{"compound": "hexagonal CaRu₃B₂", "space_group": "P6/mmm", "method": "DFT-r2SCAN", "R(450 nm) [%]": 36, "R(550 nm) [%]": 47, "R(633 nm) [%]": 48, "R(650 nm) [%]": 50}
{"compound": "tetragonal ScNiCuSi₂", "space_group": "I-4m2", "method": "DFT-r2SCAN", "R(450 nm) [%]": 44, "R(550 nm) [%]": 43, "R(633 nm) [%]": 45, "R(650 nm) [%]": 45}
{"compound": "tetragonal Ti₂PtIn", "space_group": "P4/mmm", "method": "DFT-r2SCAN", "R(450 nm) [%]": 47, "R(550 nm) [%]": 48, "R(633 nm) [%]": 50, "R(650 nm) [%]": 51}
{"compound": "monoclinic HfGa₂Al₆", "space_group": "C2/m", "method": "DFT-r2SCAN", "R(450 nm) [%]": 74, "R(550 nm) [%]": 74, "R(633 nm) [%]": 72, "R(650 nm) [%]": 72}